{"compound": "hcp Ru (10-13)[1-210] symmetrical tilt grain boundary containing Co", "system": "substitutional solute on the Ru site, 2.25 atoms nm⁻²", "method": "LDA + Landauer transport", "remark": "the same calculation in r2SCAN missed its lab check on pure metals' clean boundaries; the functionals differ widely on the added resistance; what a magnetic solute adds depends strongly on the functional; the functionals differ on the solute's moment; may not be converged; its magnetic state is unsure", "RA_doped − RA_clean [fΩ m²]": 0.012, "area-specific resistance [fΩ m²]": 0.331, "mean electron reflectance [%]": 36.7, "ballistic Landauer conductance per unit area [×10¹⁵ S/m²]": 1.110}
{"compound": "H at the asymmetric 52.2° grain boundary (3 -4 0)/(2 -11 10) (Σ75) in fcc Cu", "system": "lowest arrangement found, 8.34 solute atoms per nm²", "method": "PBEsol + Landauer transport", "remark": "the same calculation in r2SCAN missed its lab check on pure metals' clean boundaries; a lower structure may exist", "RA_doped − RA_clean [fΩ m²]": 0.183, "area-specific resistance [fΩ m²]": 0.378, "mean electron reflectance [%]": 30.6, "ballistic Landauer conductance per unit area [×10¹⁵ S/m²]": 0.8107}
{"compound": "C at the Σ11 (113)[1-10] symmetric tilt grain boundary in fcc Rh", "system": "interstitial, 1.19 solute atoms per nm²", "method": "LAK + Landauer transport", "remark": "the same calculation in r2SCAN missed its lab check on pure metals' clean boundaries; may not be converged", "RA_doped − RA_clean [fΩ m²]": 0.016, "area-specific resistance [fΩ m²]": 0.202, "mean electron reflectance [%]": 32.4, "ballistic Landauer conductance per unit area [×10¹⁵ S/m²]": 1.608}
{"compound": "Cl substituting for Ru at the Σ9 (221)[1-10] symmetric tilt grain boundary in CsCl-type RuAl", "system": "3.75 solute atoms per nm²", "method": "PBEsol + Landauer transport", "remark": "the same calculation in r2SCAN missed its lab check on pure metals' clean boundaries; the solute changed the boundary's structure; may not be converged", "RA_doped − RA_clean [fΩ m²]": 0.935, "area-specific resistance [fΩ m²]": 1.75, "mean electron reflectance [%]": 70.8, "ballistic Landauer conductance per unit area [×10¹⁵ S/m²]": 0.4033}
{"compound": "N at the bcc Mo Σ19(116)[1-10] STGB", "system": "interstitial, 3.27 solute atoms/nm²", "method": "LAK + Landauer transport", "remark": "the same calculation in r2SCAN missed its lab check on pure metals' clean boundaries; may not be converged; the boundary changed form in its last relaxation", "RA_doped − RA_clean [fΩ m²]": 0.14, "area-specific resistance [fΩ m²]": 1.04, "mean electron reflectance [%]": 55.3, "ballistic Landauer conductance per unit area [×10¹⁵ S/m²]": 0.5335}
{"compound": "Zn at the Σ11 (113)[1-10] STGB in fcc Ir", "system": "substitutional solute on the Ir site, 2.72 atoms nm⁻²", "method": "PBEsol + SOC + Landauer transport", "remark": "the same calculation in r2SCAN missed its lab check on pure metals' clean boundaries; may not be converged", "RA_doped − RA_clean [fΩ m²]": 0.171, "area-specific resistance [fΩ m²]": 0.500, "mean electron reflectance [%]": 49.2, "ballistic Landauer conductance per unit area [×10¹⁵ S/m²]": 0.9841}
{"compound": "sulfur occupying nickel sites at a Σ7 (321)/[-111] symmetrical tilt boundary in NiAl with the CsCl structure", "system": "boundary loaded with 1.09 solute atoms per nm²", "method": "r2SCAN + Landauer transport", "remark": "this method missed its lab check on pure metals' clean boundaries; may not be converged", "RA_doped − RA_clean [fΩ m²]": 0.255, "area-specific resistance [fΩ m²]": 0.994, "mean electron reflectance [%]": 50.9, "ballistic Landauer conductance per unit area [×10¹⁵ S/m²]": 0.5123}
{"compound": "interstitial O at the Σ9 (221)[1-10] symmetric tilt grain boundary in fluorite CoSi2", "system": "boundary loaded with 0.79 solute atoms per nm²", "method": "PBEsol + Landauer transport", "remark": "the same calculation in r2SCAN missed its lab check on pure metals' clean boundaries; may not be converged", "RA_doped − RA_clean [fΩ m²]": -0.11, "area-specific resistance [fΩ m²]": 1.79, "mean electron reflectance [%]": 59.5, "ballistic Landauer conductance per unit area [×10¹⁵ S/m²]": 0.3323}
{"compound": "Sn substituting for Ni at the (110) twin boundary in MnP-type NiSi", "system": "1.47 solute atoms per nm²", "method": "r2SCAN + Landauer transport", "remark": "this method missed its lab check on pure metals' clean boundaries; may not be converged", "RA_doped − RA_clean [fΩ m²]": 0.040, "area-specific resistance [fΩ m²]": 1.21, "mean electron reflectance [%]": 42.3, "ballistic Landauer conductance per unit area [×10¹⁵ S/m²]": 0.3495}